First-principles data

β-PbF2 (111) surface, top Pb atom (originally bonded to 7 F) carrying 1 CO, 1.35 nm² cell
functional: r2SCAN+rVV10
remark: a state may be metastable
atomic charge of Pb from Bader analysis: 1.52 e
total net charge on the ligands (Bader): -0.03 e
outward shift of the Pb atom: 0.94 Å
length of the shortest bond between Pb and a surface atom: 2.31 Å
number of remaining Pb–surface bonds: 3